{"compound": "Ca3V2O8", "space_group": "C2/m, monoclinic", "method": "DFT (r2SCAN)", "magnetic moment per atom [Bohr magnetons per atom]": 0.00}
{"compound": "Cu3Nb2O8", "space_group": "P-1", "method": "DFT (r2SCAN)", "magnetic moment per atom [Bohr magnetons per atom]": 0.00}
{"compound": "CuC3N3H4Br", "space_group": "P-1", "method": "r2SCAN+D4", "magnetic moment per atom [Bohr magnetons per atom]": 0.00}
{"compound": "BaCu2SnS4", "space_group": "I222, orthorhombic", "method": "DFT (r2SCAN)", "magnetic moment per atom [Bohr magnetons per atom]": 0.00}
{"compound": "Sr2Ir", "space_group": "P-3m1, trigonal", "method": "optB86b-vdW", "magnetic moment per atom [Bohr magnetons per atom]": 0.00}
{"compound": "CoRh2Pb3", "space_group": "Pmma", "method": "DFT (r2SCAN)", "magnetic moment per atom [Bohr magnetons per atom]": 0.05}
{"compound": "Sr6YSc(BO3)6", "space_group": "R-3, rhombohedral", "method": "DFT (r2SCAN)", "magnetic moment per atom [Bohr magnetons per atom]": 0.00}
{"compound": "MgV2Ru3", "space_group": "P-3m1", "method": "DFT (r2SCAN)", "magnetic moment per atom [Bohr magnetons per atom]": 0.00}
{"compound": "Ta2NbTe6", "space_group": "C2/m, monoclinic", "method": "vdW-DF3-opt2", "magnetic moment per atom [Bohr magnetons per atom]": 0.00}
{"compound": "Li3AgNb8O22", "space_group": "P1, triclinic", "method": "r2SCANh", "magnetic moment per atom [Bohr magnetons per atom]": 0.00}
{"compound": "Co2BeSi", "space_group": "Fm-3m, cubic", "method": "DFT (r2SCAN)", "magnetic moment per atom [Bohr magnetons per atom]": 0.00}
{"compound": "half-Heusler LaPtBi", "method": "DFT (PBEsol)", "magnetic moment per atom [Bohr magnetons per atom]": 0.00}
{"compound": "BaYPd8B2", "space_group": "P6/mmm, hexagonal", "method": "DFT (r2SCAN)", "magnetic moment per atom [Bohr magnetons per atom]": 0.00}
{"compound": "Pt2SnTe3", "space_group": "P-3m1, trigonal", "method": "r2SCAN+rVV10", "magnetic moment per atom [Bohr magnetons per atom]": 0.00}
{"compound": "Mo3B2", "space_group": "P4/mbm", "method": "DFT (r2SCAN)", "magnetic moment per atom [Bohr magnetons per atom]": 0.00}
{"compound": "Ag4Sb2O5", "space_group": "Pnna", "method": "hybrid DFT (HSE06)", "magnetic moment per atom [Bohr magnetons per atom]": 0.00}
{"compound": "NpRuGa2", "space_group": "P2_1/m, monoclinic", "method": "DFT (r2SCAN)", "magnetic moment per atom [Bohr magnetons per atom]": 0.90}
{"compound": "RbAgS3", "space_group": "C2/c, monoclinic", "method": "DFT (r2SCAN)", "magnetic moment per atom [Bohr magnetons per atom]": 0.00}
{"compound": "BiMg32Nb15O72", "space_group": "P3", "method": "DFT (r2SCAN)", "magnetic moment per atom [Bohr magnetons per atom]": 0.00}
{"compound": "Pr2MgSb4", "space_group": "P-4m2, tetragonal", "method": "r2SCAN+rVV10", "remark": "4f moments left out", "magnetic moment per atom [Bohr magnetons per atom]": 0.00}
{"compound": "Ba2YInTe5", "space_group": "Cmc21", "method": "DFT (r2SCAN)", "magnetic moment per atom [Bohr magnetons per atom]": 0.00}
{"compound": "Sr16BiSc15O40", "space_group": "Cm", "method": "DFT (r2SCAN)", "magnetic moment per atom [Bohr magnetons per atom]": 0.00}
{"compound": "U3Co2Ge7", "space_group": "Cmmm", "method": "DFT (r2SCAN)", "magnetic moment per atom [Bohr magnetons per atom]": 0.00}
{"compound": "Co3Pd4", "space_group": "C2/m, monoclinic", "method": "DFT (r2SCAN)", "magnetic moment per atom [Bohr magnetons per atom]": 1.07}